DFT results

tetragonal K1 O6 Sc1 Ti2 (P4/mmm) was studied in PBEsol, where its density equals 4.067 g/cm3, its average nearest-neighbor distance ⟨d_NN⟩ equals 2.061 Å, its lattice parameter a equals 5.473 Å, its c-axis lattice parameter equals 3.759 Å and its average distance from the Sc site to its 12 nearest neighbors equals 2.636 Å.
Within SevenNet-l3i5 (machine-learned potential), rhombohedral C1 Ge4 Sn5 (R3m) is found to have a formation energy from the elements of 0.29 eV/atom.
Within PBEsol, monoclinic N4 Ti2 W1 Zr1 (P2/m) is found to have a density of 8.806 g/cm3, an average nearest-neighbor distance ⟨d_NN⟩ of 2.126 Å, a lattice parameter a of 5.249 Å, a b lattice parameter of 3.049 Å, a c-axis lattice parameter of 5.331 Å and a conventional unit-cell parameter β of 109.4 deg.
NaC12 (P6/mmm) was studied in vdW-DF-cx, where its volume equals 9.5 Å³/atom.
Within PBE+D3(BJ), monoclinic Pt3 S2 Se4 (C2/m) (C2/m chemical order, 39% hetero-pairs) is found to have a density of 9.402 g/cm3, an average nearest-neighbor distance ⟨d_NN⟩ of 2.465 Å, a lattice parameter a of 11.53 Å, a b lattice parameter of 3.707 Å, a c-axis lattice parameter of 7.989 Å and a conventional unit-cell parameter β of 92.67 deg.
trigonal Cr1 N2 Ti1 (P3m1) was studied in rSCAN, where its total magnetic moment per atom equals 0.58 Bohr magnetons per atom.
monoclinic Cd1 Mn2 Se4 Zn1 (Pm) was studied in PBE (remark: not the ground state), where its maximum site-projected spin moment equals 4.335 μ_B.
Within PBE, a sheet of Cl2 Co1 is found to have an IP of 6.31 eV.
Within LDA, tetragonal Nb1 W7 (P-4m2) (remark: doubtful) is found to have an average DOS within approximately ±0.2 eV of the Fermi level of 0.450 states/eV per atom.
BiInGa2O6 (R3) was studied in PBE, where its volume equals 12.4 Å³/atom.
hexagonal Ag1 Bi1 Sr1 (P6_3/mmc) (+1.12% shear, axes [11-20] and [0001]) was studied in PET-MAD-S 1.6 (machine-learned potential), where its total energy per atom referenced to zero strain equals 0.274 meV per atom and its shear stress σ_s equals 0.244 GPa.
6H-SiC (input structure in space group P63mc) was studied in LDA, where its B_0 equals 228 GPa. Measurements on it find a bulk modulus of 230.2 GPa (6H, pressure derivative fixed at 4, XRD).
wurtzite CdS (P63mc) (-2.4% uniaxial strain along [11-20]) was studied in LDA (remark: doubtful), where its static relative permittivity equals 9.6. Experimentally, unstrained CdS (P63mc) has a static permittivity of 9.1.
Within PET-MAD-S 1.6 (machine-learned potential), trigonal As1 Ga1 In1 Sb1 (P3m1) (lattice fixed to that of InAlAsSb) is found to have a Hill-averaged shear modulus G_H of 28.38 GPa, a Young's modulus (Voigt–Reuss–Hill average) of 71.68 GPa, a stiffness matrix element C11 of 91.35 GPa, a stiffness matrix element C12 of 34.73 GPa, a stiffness matrix element C13 of 22.63 GPa and a stiffness matrix element C33 of 110.5 GPa.
InAlN2 (Pmc21) was studied in r2SCAN0, where its computed band gap equals 3.56 eV. Experimentally, Al0.5In0.5N (alloy, wurtzite, P63mc) has an optical gap of 2.56 eV (film, sputtered on sapphire, degenerate n-type 10^20-10^21 cm-3, Burstein-Moss shifted).
orthorhombic Fe1 Ni2 (Cmmm) was studied in PBE, where its volume equals 11.2 Å³/atom.